First-principles data

crystal & symmetry & system & functional & remark & result \\
\hline
SrCaMgPAs & #36 & - & GGA-PBEsol & - & lowest optical phonon at the zone centre (negative if imaginary) 80.36 cm⁻¹ \\
Mg2AgGaSeO3 & Cm & - & GW (G0W0@HSE06) & - & calculated band gap 2.4 eV \\
intermetallic SrLaCu2Ga12 & #139 & - & r²SCAN & - & energy of formation -0.4 eV per atom \\
magnesium lead zinc selenide MgPbZnSe3 & #156 & - & sX-LDA & - & calculated band gap 0.5 eV \\
intermetallic LaCu3Al2 & #191 & - & vdW-DF-cx & - & elastic constant C44 59.67 GPa; Poisson's ratio (Hill average) 0.292; longitudinal speed of sound in a polycrystal 4.985 km/s; transverse speed of sound in a polycrystal 2.702 km/s; elastic Debye temperature 351.4 K \\
C9H3F2NO2S & C2/c & - & r2SCAN+D4 & - & calculated band gap 3.0 eV \\
lead tin magnesium telluride PbSnMgTe3 & #44 & (100)-plane biaxial strain: +3%, cell clamped out of plane & GW (G0W0@HSE06) & - & calculated smallest direct gap 1.419 eV \\
AuSi4Sb2 & #12 & +2% biaxial strain parallel to (001) & LDA & - & calculated band gap 0.0 eV \\
Cu4InGaAl2S8 & Amm2 & - & r²SCAN & - & longest distance from In to its first shell of neighbours 2.467 Å \\
intermetallic Fe2Co3PtNi2 & #65 & - & r²SCAN & - & energy of formation -0.1 eV per atom \\
intermetallic Gd2Pd6In & #164 & +1.5% uniaxial strain parallel to [0001] & EV93 & - & net moment 1.6 μB per atom \\
yttrium carbide YC2 & #12 & - & r²SCAN & - & elastic Debye temperature 494.8 K \\
yttrium carbide Y3C & #166 & pressure: 0.5 GPa & optB88-vdW & - & calculated band gap 0.0 eV \\
MgAu2SiSe4 & I-42m & - & HSE06 & - & calculated smallest direct gap 0.860 eV; hole mass (harmonic mean over directions) 0.251 m_e \\
MnOsSi2 & P21 & - & PET-OMat-S (machine-learned potential) & without LO-TO splitting & top optical phonon 458 cm⁻¹ \\
C7H3IN4 & #4 & pressure: 3 GPa & rVV10 & - & lowest optical phonon at the zone centre (negative if imaginary) 39.38 cm⁻¹ \\
intermetallic Fe2CoPd8 & #12 & - & EAM (force field) & - & lowest optical phonon at the zone centre (negative if imaginary) 93.92 cm⁻¹ \\
MgHg6Te7 & R3m & - & r²SCAN & - & volume 35 Å³ per atom \\
platinum germanide PtGe & #194 & using the NiGe cell parameters & GGA-PBEsol & doubtful: two programs disagree under PBEsol & reflectance at 589 nm 63.86 %; refractive index at 589 nm 2.155; extinction coefficient at 589 nm 3.728; refractive index at 193 nm 2.078 \\
CsMnC3N3 & Fm-3m & -2.25% uniaxial strain along [111], other dimensions held & GGA-PBEsol & - & mean distance to the nearest neighbour 1.559 Å; shortest distance from N to its first shell of neighbours 1.184 Å; longest distance from N to its first shell of neighbours 1.184 Å \\
manganese iron aluminum oxide Mn6FeAlO2 & #225 & - & PET-OMat-S (machine-learned potential) & - & volume 16 Å³ per atom \\
YTaN2O & #99 & pressure: 10 GPa & HSE06 & - & mean electron mass 0.23 electron masses \\
silver aluminum sulfide AgAl2S4 & #111 & - & r²SCAN & - & energy of formation -0.9 eV per atom \\
Nb3SnO8 & P2 & - & PBEsol+DMFT & - & largest lasting moment of a d shell in the paramagnet 0.494 μB; largest instantaneous moment of a d shell 1.445 μB; mass enhancement of the quasiparticles 1.497 \\